Calculated properties

HSE12s gives the (10-10) face of Au5Ta in P-62m, hexagonal (8.5 Å film) a theoretical bandgap energy of 0.0 eV.
DFT (r2SCAN) predicts that PbSiGe6 in I-4 has a theoretical bandgap energy of 0.0 eV.